Simulation summary

CaMg5GaSn (C2/c) was studied in DFT-PBEsol, where its volume equals 24.0 A^3/atom.

Within DFT-HSE06, FeCoSi (Pnma) (under 5 GPa) (remark: doubtful: the run may have ended in a false, metastable or unconverged electronic or spin state) is found to have an electronic density of states near the Fermi level (within about 0.4 eV) of 0.355 states/eV per atom, a spin polarization near the Fermi level of -38.47 % and a largest local spin magnetic moment μ_spin of 2.756 μB.